Simulation summary

ScZr3Sn2 (P-4m2, No. 115); MS0; volume: 22.8 Å3/atom
TiMnRhGe (F-43m, No. 216); SCAN; volume: 13.1 Å3/atom